First-principles data

Q: What does optB88-vdW give for orthorhombic ZrAuInSn [Pmmm, No. 47]?
A: The density of states within about 0.4 eV of the Fermi level is 0.425 states/eV per atom.

Q: What does GGA-PBEsol give for triclinic Y2Pt2Ga3 [P-1, No. 2]?
A: The density of states within about 0.4 eV of the Fermi level is 0.544 states/eV per atom.

Task: estimate the r²SCAN result for orthorhombic PdNiAuIn [Pmmm, No. 47].
Answer: density of states within about 0.4 eV of the Fermi level 0.413 states/eV per atom

Task: estimate the DFT-LDA result for monoclinic Ti8ZnSb2 [C2/m, No. 12].
Answer: density of states within about 0.4 eV of the Fermi level 1.166 states/eV per atom

Q: What does GGA-PBEsol give for a neutral v_Cu center (site 2 of 2) in tetragonal TiCu3S4 [I-42m, No. 121] (calculated in a cell of 32 atoms)?
A: The density of states within about 0.4 eV of the Fermi level is 0.750 states/eV per atom.

Task: estimate the r²SCAN result for a Co_Ni center (next to 4 Fe and 8 Ni) in tetragonal FePtPdNi5 [P4/mmm, No. 123] (1/20 substitution).
Answer: density of states within about 0.4 eV of the Fermi level 0.902 states/eV per atom, spin polarisation near the Fermi level -60.33 %, net spin moment of the cell 30.3 μB and largest spin moment on one atom 3.186 μB

Q: What does HSEsol give for a neutral v_Ti center in trigonal Zr3Ti3NiSb2 [P31m, No. 157] (calculated in a cell of 27 atoms)?
A: The density of states within about 0.4 eV of the Fermi level is 0.608 states/eV per atom.

Task: estimate the r²SCAN result for a Ti_Ta center in trigonal TaSi2 [P3_112, No. 151] (1/9 substitution).
Answer: density of states within about 0.4 eV of the Fermi level 0.281 states/eV per atom

Task: estimate the OFR2 result for a Nb_W center in rhombohedral ZnWF6 [R-3, No. 148] (1/4 substitution).
Answer: density of states within about 0.4 eV of the Fermi level 0.997 states/eV per atom

Q: What does HSE give for a neutral Pt-on-Y antisite in YPtAg2 [I4/mmm] (36-atom cell)?
A: The density of states within about 0.4 eV of the Fermi level is 0.318 states/eV per atom.

Task: estimate the DFT-LDA result for tetragonal Mg3Ge2 [P4/mbm, No. 127].
Answer: density of states within about 0.4 eV of the Fermi level 0.288 states/eV per atom

Task: estimate the HSE result for hexagonal Ba3RuN3 [P6_3/m, No. 176].
Answer: density of states within about 0.4 eV of the Fermi level 0.607 states/eV per atom

Q: What does r²SCAN+SOC give for an Ag_Rh center in tetragonal RhAl5 [I4/mcm, No. 140] (Ag doping level: 25%)?
A: The density of states within about 0.4 eV of the Fermi level is 0.274 states/eV per atom.

Q: What does vdW-DF2 give for an Au_Mo center in A15 Mo3Sn [Pm-3n, No. 223] (1/24 substitution)?
A: The density of states within about 0.4 eV of the Fermi level is 0.729 states/eV per atom.

Q: What does HSE12s give for tetragonal Sm2CrMoO8 [I-4m2, No. 119]?
A: The density of states within about 0.4 eV of the Fermi level is 0.269 states/eV per atom, the spin polarisation near the Fermi level is 99.99 % and the largest spin moment on one atom is 5.376 μB.

Task: estimate the GGA-PBEsol result for orthorhombic YSc2GaO [Cmcm, No. 63].
Answer: density of states within about 0.4 eV of the Fermi level 0.742 states/eV per atom, shear modulus (Hill average) 63.40 GPa, Young's modulus (Hill average) 155.8 GPa, highest zone-centre vibration of the computed cell 416.0 cm⁻¹, energy of mixing from Y3GaO and Sc3GaO in the Cmcm structure 38.64 meV/atom and Poisson's ratio (Hill average) 0.229

Task: estimate the GGA-PBEsol result for rhombohedral Sr3Ag2 [R-3, No. 148].
Answer: density of states within about 0.4 eV of the Fermi level 0.740 states/eV per atom

Task: estimate the optB88-vdW result for Y2Pt3ZnGa4 [C222].
Answer: density of states within about 0.4 eV of the Fermi level 0.514 states/eV per atom

Q: What does r²SCAN give for tetragonal CrAg3S4 [I-42m, No. 121]?
A: The density of states within about 0.4 eV of the Fermi level is 0.395 states/eV per atom, the spin polarisation near the Fermi level is 62.09 % and the largest spin moment on one atom is 1.589 μB.

Task: estimate the vdW-DF-cx result for a neutral Mo_i center in trigonal NbMo3S2Se6 [P3m1, No. 156] (calculated in a cell of 36 atoms).
Answer: density of states within about 0.4 eV of the Fermi level 0.259 states/eV per atom

Q: What does vdW-DF3-opt1 give for a neutral Hf-on-Ta antisite in Hf2TaS5Te [P3m1] (36-atom cell) (remark: doubtful)?
A: The density of states within about 0.4 eV of the Fermi level is 0.331 states/eV per atom.

Task: estimate the r²SCAN result for monoclinic NbW5CN5 [Pm, No. 6].
Answer: density of states within about 0.4 eV of the Fermi level 0.409 states/eV per atom

Task: estimate the SCAN+rVV10 result for Pt substituting for Cu in CoNiCuAl2 [P3m1] (1 in 6).
Answer: density of states within about 0.4 eV of the Fermi level 0.594 states/eV per atom

Task: estimate the GGA-PBEsol result for a neutral Nb_Ta center (site 1 of 3) in orthorhombic Ta5NbMo6 [Immm, No. 71] (calculated in a cell of 24 atoms).
Answer: density of states within about 0.4 eV of the Fermi level 0.716 states/eV per atom

Task: estimate the BEEF-vdW result for VIn4 [Im-3m].
Answer: density of states within about 0.4 eV of the Fermi level 0.740 states/eV per atom, spin polarisation near the Fermi level -30.07 % and largest spin moment on one atom 0.820 μB

Q: What does vdW-DF-cx give for a neutral Ti_Au center in hexagonal Ti4AuInN2 [P-6m2, No. 187] (calculated in a cell of 32 atoms)?
A: The density of states within about 0.4 eV of the Fermi level is 0.653 states/eV per atom.

Task: estimate the WC result for monoclinic In3Au4Sb3Bi2 [Cm, No. 8].
Answer: density of states within about 0.4 eV of the Fermi level 0.372 states/eV per atom

Q: What does SCAN+rVV10 give for a neutral Sb vacancy (4-fold site) in Ca2Pd4ZnSb3 [P-4m2] (30-atom cell)?
A: The density of states within about 0.4 eV of the Fermi level is 0.489 states/eV per atom.

Task: estimate the HSE result for hexagonal Ti3Co2Al3 [P-62m, No. 189].
Answer: density of states within about 0.4 eV of the Fermi level 0.265 states/eV per atom

Q: What does HSE give for rhombohedral Sc4C2Bi [R-3m, No. 166]?
A: The density of states within about 0.4 eV of the Fermi level is 0.434 states/eV per atom.

Q: What does r²SCAN give for a neutral Pd vacancy (next to 2 As) in PtPd8As2 [P-1] (33-atom cell)?
A: The density of states within about 0.4 eV of the Fermi level is 0.661 states/eV per atom.

Q: What does rev-vdW-DF2 give for orthorhombic La4PdSn3 [Pmm2, No. 25]?
A: The density of states within about 0.4 eV of the Fermi level is 0.892 states/eV per atom.